Computed values

Zr2Ti4NbN7 in R-3m ((0001)-plane biaxial strain: +1.5%) was studied in GGA-PBE, where its out-of-plane strain ε_⊥ for the (0001) orientation equals -1.206 %.

Within DFT-LDA, W6ZnSiSe6 in P-6 is found to have a calculated electronic band gap of 0.00 eV.

Within optB88-vdW, ordered Sn0.125Ge0.875S0.125Se0.875 in Pm (remark: doubtful) is found to have an electron band mass of 0.29 m₀.

Within PET-OMAD-S (machine-learned potential), Ti3B2Si in P63/mmc is found to have a bulk modulus B_0 of 146 GPa.

SnZrGe2 in P-4m2 was studied in RPBE, where its ΔE_f equals 0.23 eV/atom.

ZnGeN2 in P3m1 was studied in GGA-PBEsol, where its lowest zone-center optical phonon frequency (negative if imaginary) equals 116.4 cm-1.

Within GFN1-xTB (tight binding), WMo3S8 in Imm2 (+2.4% biaxial strain in the (010) plane) (remark: doubtful: it relaxed to a cell whose proportions differ from the given one's by over 8%) is found to have an electron band mass of 0.78 m₀.

Pt3Co2Al5 in C2/m was studied in PET-OMat-S (machine-learned potential), where its bulk modulus B_0 equals 170 GPa.

Within MACE-MPA-0 (machine-learned potential), AlV in P-6m2 ((0001)-plane biaxial strain: -0.75%) is found to have a strain energy E_s of 1.388 meV atom⁻¹ and an avg. in-plane stress (+ = tension) of -2.058 GPa.

Within GGA-PBEsol, HgSiBi2 in P3m1 (at 3 GPa) is found to have a ΔV/V_0 of -6.324 %.

Within r²SCAN, TiMn5O8 in C2/m is found to have a highest spin moment of any atom of 4.390 μ_B.

Cs3BrI2 in I4/mmm (biaxially strained by -2.25% in the (001) plane, cell otherwise fixed) was studied in SevenNet-l3i5 (machine-learned potential), where its strain energy E_s equals 4.109 meV atom⁻¹ and its avg. in-plane stress (+ = tension) equals -0.549 GPa.